| Crystal | System | Theory | Result |
|---|---|---|---|
| gas-phase abstraction Mo(PhEt)2 + H → Mo(cyclo[C(CH2CH2)CHCHCHCHCH])(PhEt) + H2 | PhEt: ethylbenzene | ωB97X-D3(BJ) | partial atomic charge (Hirshfeld) on Mo in product 1 0.24 e; d(H–H) of the new bond in the second product 0.76 Å; Mayer BO (new H-H bond, product 2) 1.00 |
| the gas-phase abstraction MoHCp(CO)3 + OH → MoCp(CO)3 + H2O | - | ωB97X-D3(BJ) | partial atomic charge (Hirshfeld) on Mo in product 1 0.32 e; new O–H bond length in the second product 0.96 Å; MBO(O–H) for the new bond in the second product 1.00; charge on the oxygen centre in the second product by Hirshfeld partitioning -0.33 e |